Crystal  Method  Remark  Reaction Gibbs energy at 300 °C with all gaseous species at partial pressures of 1 bar [eV]  Reaction Gibbs energy at 400 °C with all gaseous species at partial pressures of 1 bar [eV]
reaction 1/2 [RhCl(CO)2]2(g) + 1/3 H2(g) → Rh(s) + 2 CO(g) + 2/3 HCl(g) + 1/3 Cl(g)  r2SCAN+rVV10//rev-vdW-DF2  this method missed its lab check, putting depositions too far uphill  0.74  0.45